Calculated properties

Task: estimate the LDA result for wurtzite ZnO doped with 25% Be on the cation sites ((0001) film at -1% biaxial strain, one quasi-random Zn36Be12O48 cell) (remark: not checked against measurements).
Answer: clamped static relative permittivity perpendicular to the c axis 8.49 and clamped static relative permittivity along the c axis 9.52

Q: What does PBEsol give for LiPt7 [Fm-3m] (r2SCAN structure)?
A: The product of bulk resistivity and electron mean free path, ρ₀λ, for constant mean free path is 5.27 ×10⁻¹⁶ Ω m².

Task: estimate the LAK on r2SCAN geometries result for a Ga atom (bonded to 6 O at 1.92 to 2.25 Å) in amorphous indium gallium oxide with an atomic In:Ga ratio of 3:1 (defect-free, quenched sample 4) (remark: such values missed their lab check; a learned potential made the glass; the sign means little, as η is near 1).
Answer: quadrupole interaction constant C_Q of the ⁷¹Ga nucleus -8.1 MHz

Q: What does r2SCAN give for Mo substituting on the Si site at the (211) twin interface in C11b-type MoSi$_{2}$ (one antisite atom per 0.85 nm²) (remark: not checked against measurements)?
A: The segregation energy at the most stable site, relative to a substitutional site in bulk MoSi$_{2}$ (negative = favorable segregation) is -3.14 eV.

Task: estimate the PW6B95-D3(BJ)//ωB97X-D3(BJ) result for the gas-phase ligand exchange SiCl(CH3)3 + Al(CH3)3 → Si(CH3)4 + Al(CH3)2Cl (remark: not checked against measurements).
Answer: heat of reaction ΔH at 298 K -59.9 kJ mol⁻¹

Q: What does transition-state theory on r2SCAN+rVV10 give for the reaction [C5H9O2]* + HfCp(NMe2)3 → NMe2* + [C5H9O2]Hf(C5H5)(NMe2)2* (HfCp(NMe2)3 = (cyclopentadienyl)tris(dimethylamido)hafnium) at a full inhibitor layer of pivalic acid (bound by tBuCOOH → C5H9O2* + ½ H2; 3.8 per nm²) on clean Ru(0001) surface (1.57 nm² cell, gas at 10 Pa) (remark: not checked against measurements; from a constrained structure, not a true saddle; with estimated vibrations)?
A: The log10 A (s⁻¹), reaction from the adsorbed state, 250 °C is 8.4 and the log10[k(250 °C)/s⁻¹] for the adsorbed precursor state reacting is -29.6.

Q: What does RPBE on rescaled r2SCAN geometries give for an unsupported (100) film with a thickness of 0.55 nm, made of IrSi (iridium silicide) [Pnma] (6 atomic layers, both faces Si-terminated and cut 1.00 Å above the next Ir layer, 300 K, current along [001]) (remark: not checked against measurements)?
A: The Sharvin conductance per width G$_{Sh}$/W at a Fermi-level offset of -0.2 eV is 6.15 G₀/nm, the Sharvin conductance per width G$_{Sh}$/W at a Fermi-level offset of -0.1 eV is 4.40 G₀/nm, the Sharvin conductance per width G$_{Sh}$/W at a Fermi-level offset of +0.1 eV is 3.56 G₀/nm and the Sharvin conductance per width G$_{Sh}$/W at a Fermi-level offset of +0.2 eV is 6.18 G₀/nm.

Task: estimate the PBE0-D3(BJ) on r2SCAN+rVV10 geometries result for the reaction Al-O + HCl → Al-Cl + H-O of one molecule with one Al-O bond in amorphous Al$_{2}$O$_{3}$ network (at one 1.76 Å bond picked for a low product, with the attacked Al bonded to 4 O, and the leaving O to 3 Al at angles of 97° and 128° to the bond) (remark: the same calculation in r2SCAN+rVV10 missed its lab check on reaction energies; a learned potential made the glass; other bonds change too; the search is unsure in glasses with a metal; the molecule splits at another bond first; the attacked bond doesn't fully break).
Answer: energy of reaction from the separated gas molecule and glass, negative when energetically favored -0.59 eV

Q: What does RPBE//r2SCAN+rVV10 give for the etch step (*O)3SiF + HF(g) → (*O)2SiF2 + *OH (HF breaking the Si-O back bond) on amorphous SiO$_{2}$ terminated with free OH groups at 1.4 per nm² (at the Si that starts bonded to F at 1.58, O at 1.63, O at 1.63 and O at 1.65 Å, whose 1.65 Å bond breaks, 1.45 nm² cell) (remark: not checked against measurements; one patch of a glass that a learned potential made; one site of one small amorphous model; the surface is metastable, as it has a lower form)?
A: The reactant adsorption energy (negative if bound) is -0.31 eV.

Q: What does DD-RSH-CAM give for the N$_\text{i}$ defect in normal spinel MgAl$_{2}$O$_{4}$ (remark: a lower state may be missing; the host's gap may be too wide; this method missed its lab check)?
A: The E(+3/+1) - E$_{VBM}$ is 2.88 eV, the E$_{CBM}$ - E(+3/+1) is 6.35 eV, the E(+1/0) - E$_{VBM}$ is 4.21 eV, the donor ionization energy (+1/0) is 5.02 eV, the acceptor ionization energy (0/−1) is 5.29 eV and the E$_{CBM}$ - E(0/−1) is 3.95 eV.

Task: estimate the PBEsol on rescaled r2SCAN geometries result for one nitrogen atom captured by a single vacancy in Mo [Im-3m] (vacancies in equilibrium, under 1 bar each of NH3 and H2, if no compound forms) (remark: not checked against measurements).
Answer: log₁₀ c$_{eq}$ (dissolved N atoms per host atom, T = 100 °C) -28.0, log₁₀ c$_{eq}$ (dissolved N atoms per host atom, T = 400 °C) -14.6 and log₁₀ c$_{eq}$ (dissolved N atoms per host atom, T = 800 °C) -8.2

Task: estimate the r2SCAN result for a Zn atom (bonded to 3 O and 1 H; to 4 O without the defect; 1.66 Å from the defect) at an O vacancy holding one H (charge -1; as H on metal; the missing O was bonded to 2 Ga and 2 Zn; nearest metals Ga at 1.3 Å, Zn at 1.8 Å, Zn at 2.1 Å, Zn at 3.2 Å and Zn at 3.4 Å) in amorphous gallium zinc oxide with an atomic Ga:Zn ratio of 1:1 (remark: such values missed their lab check; a learned potential made the glass; metals trap two of the electrons, and in HSE06 such forms are almost never as stable as charge +1).
Answer: ⁶⁷Zn NMR quadrupolar coupling parameter C_Q 25.0 MHz and EFG tensor asymmetry 0.69